r2SCAN+D3(BJ)-ATM run on Y2AgHgGa4Al2 (space group No. 21) finished: average DOS within approximately ±0.4 eV of the Fermi level = 0.252 states/eV per atom, E_mix (ref. YAgGa2Al and YHgGa2Al, both I-4m2) = -11.30 meV atom⁻¹
LDA+SOC run on L12 Ni3Pd (space group Pm-3m) finished: average DOS within approximately ±0.2 eV of the Fermi level = 1.797 states/eV per atom, maximum atom-resolved spin moment = 0.644 μB, largest orbital moment magnitude on any atom = 0.055 μB
GGA-PBEsol run on RbLi2YCl6 (space group No. 148), at 4 GPa (remark: without LO-TO splitting) finished: highest optical phonon frequency at Γ = 365 cm^-1
r²SCAN run on Hf2Sn (space group No. 65), +2% biaxial strain in the (100) plane, other dimensions held finished: lowest optical-branch frequency at the BZ center (negative for an imaginary mode) = 78.58 cm^-1
r²SCAN run on Mn2Ge (space group No. 194), +1% biaxial strain in the (0001) plane, other dimensions held finished: average nearest-neighbor distance = 2.531 angstrom, smallest first-neighbour distance of germanium = 2.476 angstrom, maximum distance from Ge to its first-shell neighbors = 2.806 angstrom
vdW-DF3-opt1 run on Ba2Cu2In (space group No. 71) (remark: doubtful: it includes the strain energy of another functional's geometry) finished: E_f = -0.2 eV per atom
MS-B86bl run on V3W (space group Cmcm) finished: average DOS within approximately ±0.2 eV of the Fermi level = 1.337 states/eV per atom
r²SCAN run on Cs2AgBiCl6 double perovskite (space group No. 225) finished: E_f = -1.6 eV per atom